{"formula": "uncovered (111) face of platinum", "case": "surface Pt atom (bonded to 9 Pt, and to C of the adsorbate; 0.1 Å above the adsorbate-free surface's top heavy atom; one of 3 alike) beside the adsorbed product of the step Ru(dmbd)(CO)3 → Ru(dmbd)(CO)2* + CO* (dmbd = 2,3-dimethylbutadiene), θ = 0.94 nm⁻²", "xc": "r²SCAN ΔSCF on r²SCAN+rVV10 geometries", "remark": "its lab check passed, but had no case like this; the program warned about the relaxation's electronic state; the product may have lower forms", "Fermi-referenced Pt 4f7/2 XPS binding energy calibrated to a single measured peak [eV]": 71.23, "Pt 4f7/2 core-level shift with respect to the substrate line [eV]": 0.16, "Pt 4f7/2 XPS shift due to initial-state effects, measured from the substrate's own peak [eV]": -0.19, "Pt 4f7/2 final-state shift vs. the substrate line [eV]": 0.35}